DFT results

DFT (r2SCAN) predicts that Te substituting for S at the I2 intrinsic stacking fault on (0001) in CdS (P6₃mc, #186) (charge 0) has a Bader charge on Te at the site closest to the fault plane of -0.63 e, a nearest-neighbour distance of Te at the site closest to the fault plane of 2.772 angstrom, a Q_Bader(Te), far from the fault of -0.64 e, a nearest-neighbor distance of Te far from the fault of 2.773 angstrom and a relaxation volume far from the fault of 16.6 Å3.
r²SCAN (VASP) gives Te on P's site at the coherent twin boundary on (111) in InP (F-43m) (a rotation twin, charge +1) a Bader charge on Te at the site closest to the fault plane of -0.6 e, a closest tellurium–indium contact at the position nearest the plane of the fault of 2.866 angstrom, a Te off-site displacement (site nearest the fault plane) of 0.01 angstrom, a Q_Bader(Te), far from the fault of -0.6 e, a minimum Te–In distance far from the fault plane of 2.865 angstrom and an off-center displacement of Te far from the fault of 0.01 angstrom.
DFT (r2SCAN) gives Te on Ge's site at the coherent twin boundary on (111) in Ge (Fd-3m) (charge 0) (remark: the charge may not stay on the guest) a Bader charge on Te at the site closest to the fault plane of -0.20 e, a nearest-neighbour distance of Te at the site closest to the fault plane of 2.748 angstrom, a Q_Bader(Te), far from the fault of -0.20 e, a nearest-neighbor distance of Te far from the fault of 2.746 angstrom and a relaxation volume far from the fault of 21.6 Å3.
DFT (r2SCAN) predicts that Te on O's site in bixbyite In2O3 (Ia-3) (charge +2, atom: Te with 1 O at 1.97 Å and 5 In at 2.60 to 3.33 Å, part of the defect) has a QTAIM atomic charge of Te in the ground state of 0.19 e.